Hf3TaP in Pm-3m, no. 221; PBEsol; heat of formation 0.00 eV per atom
LuSc2In2N5 in Imm2; BLYP (remark: doubtful: it includes the strain energy of another functional's geometry); heat of formation -1.10 eV per atom